DFT results

## TaNbO5 (Pmm2), N substituting for O (site 3 of 6), 5% N
DFT (PBEsol) results
net spin magnetic moment per cell: 1.001 Bohr magnetons

## Li3InGa (R3m)
vdW-DF-C09 results
mean density of states in a window of roughly ±0.4 eV centred on E_F: 0.192 states/eV per atom